- fluorite PtAl2(110) roughened by 0.5 monolayer of its own atoms on random lattice sites, mean of 2 samples, 148 Å² surface cell: PBEsol + Boltzmann transport (remark: the same calculation in r2SCAN missed its lab check on pure metals) diffuseness 1 - p of electron scattering (share of drift momentum lost, 0 if specular) 0.732, added resistivity times thickness per surface of a thick film (averaged over current directions) 10.61 μΩ cm nm, added resistivity times thickness per surface of a thick film (current along [1-10]) 9.42 μΩ cm nm, added resistivity times thickness per surface of a thick film (current along [001]) 11.81 μΩ cm nm